Calculated properties

## V3S4 (P63/m), neutral V vacancy, V-rich
DFT-r2SCAN results
energy of formation: 3.0 eV

## La₆ZnSb₂ (P6̄2m), point defect V_Sb⁰, Sb-rich
r2SCAN+rVV10 results
energy of formation: 4.3 eV